reaction MoCp(CO)2(NO)* → MoCp(CO)(NO)* + CO* on Mo(321) precovered with 6.6 CO per nm², periodic surface cell of 1.67 square nanometres by RPBE//rev-vdW-DF2 (remark: the saddle has no imaginary mode on a rigid slab) -> activation barrier from the adsorbed reactant 0.17 eV, energy of the transition state relative to the gas-phase reactant -1.34 eV, energy of the transition state less that on the clean surface, both relative to the gas 1.47 eV
splitting of CH3C(CH)O* into co-products CH3CO* and CH* on the (111) face of platinum by RPBE//rev-vdW-DF2 -> activation barrier from the adsorbed reactant 1.00 eV